r²SCAN run on Sc₃GeSi₄ (space group P6̄), (101̄0) surface finished: r2SCAN molecular adsorption energy of N₂ = -0.54 eV